{"formula": "orthorhombic Ti4TaNbRu6", "sg": "Amm2, No. 38", "xc": "MS2", "remark": "doubtful: it includes the strain energy of another functional's geometry", "energy relative to the composition-weighted average of Ti2TaRu3 and Ti2NbRu3 in their Cmmm forms [meV/atom]": -0.829}